Computed values

Crystal & Symmetry & System & Functional & Remark & Ionization energy [eV] \\
\hline
SnCd$_2$S$_2$Se(11$\bar{2}$0) surface & P3m1 & t$_{film}$ = 7.9 Å & HISS & - & 5.2 \\
cadmium diarsenide(001) surface & P4$_1$2$_1$2 & t$_{film}$ = 10.3 Å & HISS & - & 5.1 \\
HgPF$_6$Br & P1 & 2D form, 1-layer slab & vdW-DF3-opt2 & doubtful & 10.2 \\
bismuth(III) telluride & - & neutral vacancy on the Te sublattice (site 3 of 3) in a sheet, supercell size: 30 atoms & HSE12 & - & 5.2 \\
half-Heusler NiTiGe(110) surface & - & t$_{film}$ = 11.9 Å & rVV10 & - & 4.4 \\
ScSiSe$_3$ & - & Ge dopant on a Si site in a sheet, 1/8 substitution & SG4 & - & 5.9 \\
HgBa$_2$AsSb(010) surface & P2$_1$/m & t$_{film}$ = 9.4 Å & DFT-PBEsol & - & 3.8 \\
SnGe$_2$Se$_2$Te(100) surface & Cmc2$_1$ & t$_{film}$ = 8.7 Å & DFT-HSE06 & - & 4.8 \\
AlGa$_4$N$_3$P$_2$(100) surface & C2 & t$_{film}$ = 3.8 Å & optB88-vdW & - & 4.9 \\
Au$_2$TlRbI$_4$(001) surface & I222 & t$_{film}$ = 8.7 Å & SCAN+rVV10 & doubtful: the result may owe much to the strain of another method's geometry & 6.2 \\
ordered In$_{0.6}$Al$_{0.4}$Sb(100) surface & Imm2 & t$_{film}$ = 4.5 Å & DFT-r2SCAN & - & 5.2 \\
In$_5$NP$_3$As(010) surface & Cm & t$_{film}$ = 6.1 Å & DFT-HSE06 & - & 5.6 \\
P2S3 & Pmn21 & sheet, 4 layers & r2SCAN+D3(BJ) & - & 6.2 \\
Cd$_2$OSe(100) surface & Cmc2$_1$ & t$_{film}$ = 7.5 Å & DFT-r2SCAN & - & 6.1 \\
ZnBeS$_2$ & - & (010)-cut slab, thickness ≈ 12 Å, indexed as {10-10} in the underlying hexagonal cell, Te substituted for the outermost S & WC & - & 4.3 \\
strontium orthogermanate(010) surface & Fddd & t$_{film}$ = 5.2 Å & DFT-PBEsol & - & 5.5 \\